formula, case, theory, remark, result
the gas-phase abstraction Ru(chd)(CO)3 + Br → Ru(cyclo[CH2CHCHCHCHCH])(CO)3 + HBr, "chd: 1,3-cyclohexadiene", transition-state theory with Eckart tunneling on r2SCAN-D4//ωB97X-D3(BJ), "not checked against measurements; overstated, as the saddle lies below the reactants", "log10 rate constant (cm3 molecule-1 s-1, 100 °C, high-P limit) -9.6; log10 rate constant (cm3 molecule-1 s-1, 200 °C, high-P limit) -9.5; log10 rate constant (cm3 molecule-1 s-1, 300 °C, high-P limit) -9.5; log10 rate constant (cm3 molecule-1 s-1, 400 °C, high-P limit) -9.4"
MgO(100) (clean surface), "Ti atom (bonded to 4 O, and to O of the surface) of intact adsorbed Ti(OiPr)4, coverage 0.57 per nm²", r2SCAN on r2SCAN+rVV10 geometries, "less sure, as electrons probably drifted into a level that the hole pulls down", "Bader charge on Ti in the core-hole state, including the charge of the hole 1.99 e; screening electrons gained by the adsorbate with the core hole (Bader count, which overstates charge transfer) 0.41"
HI* → H* + I* bond scission on Si-terminated NbSi₂ (10-12) pre-covered with 9.8 Si nm⁻², 1.53 nm² cell, rev-vdW-DF2, not checked against measurements; an adsorbed state may be short-lived, ΔE_rxn (species adsorbed separately) -1.62 eV
amorphous In-Zn oxide (In:Zn = 1:1), "Zn atom (bonded to 4 O; 2.89 Å from the defect) at interstitial H (charge -1; as a hydroxyl; nearest metals In at 2.6 Å, Zn at 2.6 Å, In at 2.6 Å, In at 2.9 Å and Zn at 2.9 Å)", DFT (r2SCAN), "not checked against measurements; a learned potential made the glass; metals trap two of the electrons, and in HSE06 such forms are almost never as stable as charge +1; includes a lasting rearrangement of the glass; without the cell's charged background, about 0.2 eV higher per unit of positive charge; with the core hole its sign may differ", "Zn 1s XPS binding energy shift (initial-state approximation) referenced to the mean of all Zn sites in the defect-free film -0.15 eV; Zn 1s BE shift (initial state only, same atom, defective minus pristine) -0.27 eV"
amorphous InGaZnO4 (cooled at 3 K/ps), "In atom (bonded to 5 O; 3.80 Å from the defect) at interstitial H (charge -1; as H on metal; nearest metals In at 1.8 Å, Zn at 2.5 Å, Ga at 2.9 Å, In at 3.1 Å and Ga at 3.1 Å)", DFT (r2SCAN), "not checked against measurements; a learned potential made the glass; usually not the lowest form at this charge; includes a lasting rearrangement of the glass; without the cell's charged background, about 0.2 eV higher per unit of positive charge; with the core hole its sign may differ", "In 1s XPS binding energy shift (initial-state approximation) referenced to the mean of all In sites in the defect-free film 0.43 eV; In 1s BE shift (initial state only, same atom, defective minus pristine) -0.27 eV"
the aqueous cleavage of the Si-Br bond of Si(SiH3)3-Br (a cluster model of silicon after a halogen's etch) by water, "no further explicit waters, etchant at 1 mol/L, direct path with no adduct", B3LYP-D4/C-PCM, "this method missed its lab check; rough, as its top isn't a saddle", ΔG at 25 °C from the lower to the upper of the two points defining the ωB97M-V barrier 104.8 kJ/mol
"H-covered Si₀.₅Ge₀.₅(100) surface (2×1, 1 H on each dimer atom)", "etch step Cl2(g) → Cl (on the site's neighbour Ge) + Cl (on the site's own Si), with the surface's Si-Ge parted (the first reaction of Cl2 near the Si-Si back bond of (*Ge)(*GeH)(*Si)SiH), at a site with one Si that starts bonded to H at 1.49, Si at 2.36, Ge at 2.40 and Ge at 2.45 Å, 1.22 nm² cell", r2SCAN+rVV10, one random arrangement of the alloy; so low a frequency is only rough, lower bound for the imaginary wavenumber at the transition state 123 1/cm
CH₄ adsorbed on GaN(10-10) with one NH₂ on each top Ga and one H on each top N, "coverage 1.01 per nm², intact", ωB97M-V//r2SCAN+rVV10, not checked against measurements, ΔE_ads (negative means binding) -0.17 eV
dissociation of adsorbed W(CH₃)₆ into adsorbed W(CH₂)(CH₃)₅ and H on W(110), -, rev-vdW-DF2, this method puts whole depositions too far uphill, ΔE_rxn (species adsorbed separately) -3.23 eV
amorphous phase of ZrO₂, "reaction Zr-O + H2S → Zr-SH + H-O of one molecule with one Zr-O bond, lowest found in a search over such bonds", r2SCAN+rVV10, this method missed its lab check on reaction energies; a learned potential made the glass; the search is unsure in glasses with a metal, "reaction energy ΔE referenced to the isolated molecule and the bare glass, negative if favorable 0.24 eV"
non-crystalline In–Ga–Zn oxide with [In]:[Ga]:[Zn] = 5:1:3, "O atom (bonded to 1 In, 1 Ga and 1 Zn at 1.88 to 2.14 Å), defect-free, quenched sample 5", DFT (r2SCAN), such values missed their lab check; a learned potential made the glass, ¹⁷O quadrupolar coupling constant C_Q 3.52 MHz; EFG tensor asymmetry 0.86
wurtzite AlN with 25% Be and 25% Hf on the cation sublattice, "stress-free, one quasi-random Al24Be12Hf12N48 cell, lowest unconstrained path found for polarization reversal in 48 formula units", DFT (r2SCAN), not checked against measurements, "energy barrier to polarisation reversal, ΔEb 49.8 meV per formula unit"
"fluorinated wurtzite ZnO(0001), with 5.6 bridging F per nm²", "recoil ejection of F from the surface, kick along the outward normal to the F atom, which has 3 F-Zn bonds to the surface and lies 0.01 Å below the highest atom, 1.08 nm² cell at 0 K", RPBE on r2SCAN geometries, not checked against measurements; not converged with the k-mesh, energy cost of removing a neutral fluorine atom with all atomic positions fixed 4.76 eV
Ge dangling bond (Ge_3≡Ge•) with added F near the GeO₂/Ge(001) interface, 1.4 Å into the Ge from interface 2, HISS, one site in one model; shallow levels aren't counted; a lower structure may be missing, thermodynamically stable charge state across the entire band gap of Ge 0.00 e
Si₃N₄/GaN stack with interfaces on the polar GaN faces, N atom (bonded to 3 Si at 1.70 to 1.78 Å; 1.8 Å from the defect's centre; 3.7 Å into the amorphous Si3N4 from the interface at the N face (000-1) of GaN) at a Si dangling bond (backed by three N) (charge 0; spin moment 1 μB; 5.1 Å into the amorphous Si3N4 from the interface at the N face (000-1) of GaN) in a stack, HSE06 ΔSCF, atoms' shifts narrowly missed their lab check; one small model of the interface; the mean of any spin-split line; includes this model's interface dipole, N 1s binding energy shift referenced to the average in the interior of defect-free GaN -0.05 eV
amorphous ternary oxide containing indium and gallium in a mole ratio of 1 to 5, "O atom (bonded to 1 In and 2 Ga; 3.54 Å from the defect) at interstitial H (charge -1; as a hydroxyl; nearest metals Ga at 2.5 Å, In at 2.7 Å, Ga at 2.7 Å, Ga at 2.9 Å and Ga at 2.9 Å)", DFT (r2SCAN), "such values missed their lab check; a learned potential made the glass; metals trap two of the electrons, and in HSE06 such forms are almost never as stable as charge +1", ¹⁷O quadrupolar coupling constant C_Q 5.76 MHz; EFG tensor asymmetry 0.40
V_O–Cl complex near the a-Al₂O₃/a-SiO₂ interface, 1.2 Å into the amorphous Al2O3 from interface 1, hybrid DFT (HSE06), one site in one model; a metastable level; the glass itself may hold the carrier; includes a wider rearrangement of the stack; this method missed its lab check, "E(+1/0) − EV, with EV of amorphous Al₂O₃ 4.64 eV"
the reaction Rh(cyclo[CCHCHCHCH])(C2H4)2* → Rh(C2H4)2* + cyclo[CCHCHCHCH]* on Rh(100), -, rev-vdW-DF2, the saddle has no imaginary mode on a rigid slab, Rh-C separation at the saddle point for the dissociating bond 3.13 Å; net charge on the adsorbate at the saddle point (Bader partitioning) -0.33 e; ZPVE correction to the forward barrier height -0.03 eV
reaction of WCl₅ with H₂O₂ to form W(OOH)Cl₄ and HCl in the gas phase, -, ωB97M-V//ωB97X-D3(BJ), -, Eckart tunneling correction factor for the highest transition state at 100 °C 1.5; Eckart tunneling correction factor for the highest transition state at 200 °C 1.3; Eckart tunneling correction factor for the highest transition state at 300 °C 1.2; Eckart tunneling correction factor for the highest transition state at 400 °C 1.1
"amorphous Si₂N₂O terminated with 1.7 NH₂, 3.4 OH and 3.4 NH groups per nm²", "etch step (*N)(*O)2SiF + HF(g) → (*N)(*O)SiF2 + *OH (HF breaking the Si-O back bond), at the Si that starts bonded to F at 1.59, O at 1.62, O at 1.62 and N at 1.70 Å, whose 1.62 Å bond breaks, 1.18 nm² cell", r2SCAN+rVV10, "this method missed its lab check on barriers; a higher saddle may lie on the way; its edge-sharing tetrahedra may be unusually reactive; one patch of a glass that a learned potential made; one site of one small amorphous model; the surface is metastable, as it has a lower form", "forward barrier from the adsorbed state 1.10 eV; transition-state energy minus the sum of the isolated reactant energies 0.27 eV; Ea,rev 0.73 eV"
gas-phase dissociative electron attachment e⁻ + GaCl2(hmds) → GaCl(hmds)⁻ + Cl, hmds: bis(trimethylsilyl)amido, ωB97M-V//ωB97X-D3(BJ), not checked against measurements, 0 K thermochemical threshold energy 1.64 eV
amorphous ternary oxide containing indium and gallium in a mole ratio of 1 to 1, "Ga atom (bonded to 4 O; 3.70 Å from the defect) at interstitial H (charge +1; as a hydroxyl; nearest metals In at 2.7 Å, In at 2.7 Å, In at 2.8 Å, Ga at 3.0 Å and Ga at 3.4 Å)", LAK on r2SCAN geometries, such values missed their lab check; a learned potential made the glass, ⁷¹Ga QCC (C_Q) -17.7 MHz
Mo(PF₃)₆* dissociation into Mo(PF₃)₅* and PF₃* on I-precovered Mo(110) (3.4 I/nm²), 1.75 nm² cell, rev-vdW-DF2, "this method missed its lab check on clean surfaces' barriers; the barrier may be too high, as the path starts above the reactants' lowest state; only an estimate, as no saddle converged; it binds differently on the clean surface; the clean surface's cell may differ in width; the clean surface's value is doubtful", "ΔEa,app (covered − clean), with gas-phase reference states 0.54 eV"
layered hexagonal (held flat) AlN with In on 8.33% of the cation sites and Y on 8.33% of the cation sites, "stress-free, one quasi-random Al40In4Y4N48 cell", HSE06 on r2SCAN+rVV10 geometries, not checked against measurements, "valence band offset relative to the wurtzite phase (anion-aligned) 0.99 eV; lowest unoccupied level relative to that of the wurtzite phase, aligned at the anions 0.26 eV"